Simulation summary

When a shorted capacitor of polar (Pca21) Hf0.5Zr0.5O2 (001) on Ti-ended TiN(111) and under Nb-ended NbN(111) (8 cation planes thick, ordered alloy, rock-salt TiN and rock-salt NbN strained to fit the film, abrupt single-domain model, polarization counted from cubic fluorite, polarized away from the top interface, planes counted from the interface that the polarization points away from) is calculated with r2SCAN+rVV10 (remark: not checked against measurements; an electrode reconstructed; the film became distorted at an interface), the mean cation Bader charge in cation plane 1 is 2.28 e, the mean cation Bader charge in cation plane 2 is 2.66 e, the mean cation Bader charge in cation plane 3 is 2.67 e, the mean cation Bader charge in cation plane 4 is 2.67 e, the mean cation Bader charge in cation plane 5 is 2.67 e and the mean cation Bader charge in cation plane 6 is 2.63 e. We ran HSE06 on r2SCAN geometries on germanium-doped α-Ga2O3 (R-3c), 3.12% Ga-site substitution, 1.3×10²¹ cm⁻³ (neutral dopants arranged periodically, fixed undoped r2SCAN cell, without spin-orbit interaction) (remark: this method missed its lab check) and found that its optical effective mass along c (undoped host with as many electrons in rigid bands) is 0.439 m_e and its optical effective mass perpendicular to c (undoped host with as many electrons in rigid bands) is 0.414 m_e. When Co substituting for Al at a c-type threading screw dislocation (TSD) in AlN [P6_3mc, no. 186] (screw dislocation, b = [0001], line parallel to b, lowest-energy core configuration found, 1 defect per 10.0 Å of dislocation length) is calculated with HSE06 on r2SCAN geometries (remark: not checked against measurements), the transition level above the bulk valence band (-1/-2, in the bulk) is 5.55 eV. When the 14 O atoms (those within 4 Å of the defect) at interstitial H (charge -1; as H on metal; nearest metals In at 1.8 Å, In at 2.2 Å, In at 2.5 Å, Ga at 3.0 Å and Ga at 3.2 Å) in non-crystalline In-Ga oxide of metal composition In:Ga = 1:1 is calculated with r2SCAN meta-GGA (remark: not checked against measurements; a learned potential made the glass; usually not the lowest form at this charge; without the cell's charged background, about 0.2 eV higher per unit of positive charge), the mean initial-state O 1s binding-energy shift (relative to the same atoms without the defect) is -0.15 eV. We ran harmonic transition-state theory on rev-vdW-DF2 on the elementary step SiCl3N(C(CH3)(NCH3))(CH3)* → SiCl3* + Me-amd* on CoSi2(110) with mixed Co/Si termination (Me-amd: N,N'-dimethylacetamidinate) (remark: this method missed its lab check on barriers; a lower, chelated state may have been missed; the saddle is mainly another motion than the bond's breaking) and found that its log10 of the forward rate constant in s⁻¹ (200 °C) is 5.0, its log10 of the forward rate constant in s⁻¹ (300 °C) is 6.0 and its log10 of the forward rate constant in s⁻¹ (400 °C) is 6.8. We ran r2SCAN+rVV10 on the band of the antisymmetric La-O stretch of O bonded to Hf and three La (one mode per cell) at the reacting site after the step O-HfCl3* + H2O → O-HfCl2(OH)* + HCl (earlier: HfCl4 binds at O-H and loses Cl as HCl) on hydroxylated h-La2O3(0001) slab carrying 10.0 OH groups per nm² (slab model with a cell area of 1.2 nm²) (remark: one of several forms of this termination; the product may have lower forms) and found that its mean length of the stretching bonds is 2.474 Å and its Cartesian force constant between the bond's two atoms (along the bond) is 1.3 eV/Å². When a single platinum adatom at the B-type step edge, with its triangular microfacet, on gold (111) is calculated with DFT (PBEsol) (remark: the adatom is metastable, as it's lower once it enters or rearranges the surface), the energy at the step's foot relative to the terrace is -1.062 eV. When the reaction HI* → H* + I* on Rh(111) precovered with 1.9 acac per nm² (1.57 nm² cell, acac: acetylacetonate) is calculated with optB88-vdW//rev-vdW-DF2 (remark: not checked against measurements), the reaction energy (each species adsorbed separately) is -1.91 eV. When the reaction CuCl(NH3)2* + H* (on O) → Cu vacancy holding 1 H + CuCl(NH3)2(g) at a top Cu atom (originally bonded to 1 O) on clean Cu2O(111) surface (in-plane supercell area: 1.24 nm2) is calculated with RPBE//r2SCAN+rVV10 (remark: not checked against measurements; a state may be metastable; another spin state is close in energy; its electronic state is in doubt), the desorption energy of the etch product is 1.85 eV. When Hf on Si's site next to a vacancy of N in beta-Si3N4 [P63/m] (in its lowest form at each charge) is calculated with r2SCAN meta-GGA (remark: not checked against measurements), the relaxation volume (charge -1, Fermi level at the valence band top) is 8.7 Å³, the relaxation volume (charge -1, Fermi level at the conduction band bottom) is 6.4 Å³, the slope of the formation energy with tensile biaxial strain in the (001) plane (charge -1, Fermi level at the valence band top) is -231 meV/%, the slope of the formation energy with tensile strain under uniaxial stress along [100] (charge -1, Fermi level at the valence band top, minimum over orientations) is -125 meV/% and the slope of the formation energy with tensile strain under uniaxial stress along [100] (charge -1, Fermi level at the valence band top, maximum over orientations) is -33 meV/%. We ran HSE06 + a hydrogenic model with r2SCAN's band mass on Zr on Zn's site in Zn2SnO4 [P4122] (on the 4a site with 6 O neighbours at a mean 2.13 Å) (remark: less sure for a partly filled d or f shell; the host's gap may be too narrow) and found that its transition level above valence band (+2/+1) is 3.20 eV, its transition level below conduction band (+2/+1) is 0.11 eV, its transition level above valence band (+1/0) is 3.28 eV and its transition level below conduction band (+1/0) is 0.03 eV. When Mn on Ga's site next to interstitial H in wurtzite GaN [P63mc] (net spin 3 μB at charge +2 and 4 μB at charge +1) is calculated with r2SCAN + one-dimensional multiphonon theory with HSE06 coupling (remark: the pair isn't bound at some charges; the carrier changes its orbital on the way; from an extrapolated curve; other routes probably dominate; such values missed their lab check badly, and real capture can be far faster), the direct multiphonon capture cross-section at 300 K (electron capture at charge +2) is 1.6e-24 cm². We ran r2SCAN ΔSCF on r2SCAN+rVV10 geometries on a Pd atom (in a molecule with no bond to the surface; bonded to 4 O) of intact adsorbed Pd(acac)2 on α-cristobalite SiO2(101) with 4.9 Q³ silanols/nm² (adsorbate coverage of 0.61 per nm²) (remark: not checked against measurements; less sure for a transition metal in a compound) and found that its core-level Pd 3d5/2 binding-energy shift (relative to Pd bonded to 4 O in gaseous Pd(acac)2) is 0.72 eV, its initial-state part of the Pd 3d5/2 shift (relative to Pd bonded to 4 O in gaseous Pd(acac)2) is 1.22 eV and its final-state (screening) part of the Pd 3d5/2 shift (relative to Pd bonded to 4 O in gaseous Pd(acac)2) is -0.50 eV. When the transition state of the gas-phase silylation Ir(EtCp)(CO)2 + SiH4 → Ir(SiH3)(CO)2 + EtCpH (singlet path, step 2 of 2; EtCpH: 1-ethylcyclopentadiene) is calculated with ωB97X-D3(BJ), the H-C distance (bond that the reaction forms) is 1.55 Å and the H-C Mayer bond order (bond that the reaction forms) is 0.40. We ran r2SCAN+rVV10 on F2 adsorbed on Si(111), with one Cl on each top Si atom (coverage 0.87 per nm², intact) (remark: at best metastable, as a reacted form is lower in r2SCAN+rVV10) and found that its shortest nonbonded distance from adsorbate F to surface Cl is 2.82 Å and its largest change in F-F bond length on adsorption is 0.010 Å. When an O atom (bonded to C, and to Mo of the surface; one of 2 alike) of intact adsorbed dicobalt hexacarbonyl tert-butylacetylene on adsorbate-free Mo(110) (adsorbate coverage of 0.65 per nm²) is calculated with r2SCAN+rVV10 (remark: partly dissociated, with a bond stretched by over 18%), the bond length O-C is 1.28 Å, the bond length O-Mo (to the surface) is 2.12 Å and the height above the adsorbate-free surface's top heavy atom is 2.2 Å. When Be on Ga's site next to a vacancy of As in zinc-blende GaAs [F-43m] (net spin 1 μB at charge -1 and 0 μB at charge -2) is calculated with HSE06 hybrid DFT (remark: one charge is never the lowest (negative U); the pair isn't bound at some charges; such values missed their lab check), the relaxation energy (charge -1, from the geometry of charge -2) is 0.38 eV and the relaxation energy (charge -2, from the geometry of charge -1) is 0.49 eV. We ran HSE06 ΔSCF on r2SCAN+rVV10 geometries on a C atom (in C6H18HfN3; bonded to 3 H and N; one of 6 alike) of the adsorbed product of the step Hf(NMe2)4 → Hf(NMe2)3* + NMe2* on clean Ge(100)-p(2×2) with buckled dimers (adsorbate coverage of 0.78 per nm²) (remark: not checked against measurements; the product may have lower forms) and found that its core-level C 1s binding-energy shift (relative to C bonded to 3 H and N in gaseous Hf(NMe2)4, a mean over 8 such atoms) is -0.31 eV. When an O atom (bonded to C, and to 2 Hf of the surface) of intact adsorbed hexafluoroacetylacetone (enol) on bare monoclinic-phase HfO2 (001) substrate (adsorbate coverage of 0.95 per nm²) is calculated with r2SCAN on r2SCAN+rVV10 geometries (remark: the surface is metastable, as it has a lower form; at best metastable, as a reacted form is lower; a bond of the surface opens), the Bader charge of O (ground state) is -1.27 e, the Bader charge of O (with the core hole, counting its charge) is -0.75 e and the adsorbate's gain of Bader electrons with the core hole (which overstates the charge transfer) is 0.25. When the product complex of the gas-phase protolysis Cu(dmap)2 + HI → Cu(dmap)I + Hdmap (doublet; Hdmap: 1-dimethylamino-2-propanol, dmap: 1-dimethylamino-2-propoxide) is calculated with ωB97M-V//ωB97X-D3(BJ) (remark: not checked against measurements), the enthalpy at 298 K relative to the separated reactants is -137.9 kJ/mol. When a Pca2_1 Hf0.5Zr0.5O2 (001) slab in vacuum (6 cation layers) (polar axis c, Hf and Zr in alternate planes, 1×2 cell, with 2 × (OH⁻ added on the positive face and H⁺ added on the negative face), doped with 1 Ce for Hf per 53 Å² cell, dopants in the outermost cation layer at the polarization's negative face) is calculated with PBEsol on r2SCAN+rVV10 geometries (remark: the same calculation in r2SCAN+rVV10 missed its lab check), the segregation energy from the film's middle (negative if favorable) is -0.914 eV per Ce. When a freestanding 0.88-nm-thick (110)-oriented thin film of Os2Al3 [I4/mmm, no. 139] (4-layer slab) is calculated with r2SCAN meta-GGA, the density of states at the Fermi level is 0.758 states/(eV atom). We ran rev-vdW-DF2 on CCHC(O)O adsorbed on Pt(111) and found that its shortest bond from adsorbate C to surface Pt is 1.97 Å, its shortest bond from adsorbate O to surface Pt is 2.04 Å, its longest C-C bond length within the adsorbate is 1.52 Å, its C-H bond length within the adsorbate is 1.09 Å and its longest C-O bond length within the adsorbate is 1.32 Å. When a Pca2_1 Hf0.5Zr0.5O2 (010) slab in vacuum (6 cation layers) (polar axis c, Hf and Zr in alternate planes, 2×1 cell, bare, doped with 1 La for Hf and 1 interstitial H per 53 Å² cell, dopants in the second cation layer) is calculated with r2SCAN+rVV10 (remark: not checked against measurements; the k-mesh can miss a band edge), the ionisation energy (face near the dopants) is 8.04 eV, the ionisation energy (far face) is 8.07 eV, the electron affinity (face near the dopants) is 3.86 eV, the electron affinity (far face) is 3.90 eV and the calculated band gap (counting any surface states) is 4.18 eV.